Calculated properties

With ωB97M-V//ωB97X-D3(BJ), we obtain for bond cleavage in the gas-phase Ba(OH) anion yielding neutral Ba and the OH anion (remark: not checked against measurements) a dissociation energy at 0 K of 3.35 eV.
Calculations on an In atom (bonded to 6 O; 3.24 Å from the defect) at interstitial H (charge -1; as a hydroxyl; nearest metals Zn at 2.3 Å, Ga at 2.5 Å, Zn at 2.8 Å, Ga at 2.9 Å and Ga at 3.2 Å) in InGaZnO4 with an amorphous structure with r2SCAN (remark: not checked against measurements; a learned potential made the glass; it may ionize in a larger cell; metals trap two of the electrons, and in HSE06 such forms are almost never as stable as charge +1; includes a lasting rearrangement of the glass; without the cell's charged background, about 0.2 eV higher per unit of positive charge; with the core hole its sign may differ) yield an initial-state In 1s binding-energy shift (relative to its element's mean in the defect-free film) of -0.16 eV and an initial-state In 1s binding-energy shift (relative to the same atom without the defect) of 0.03 eV.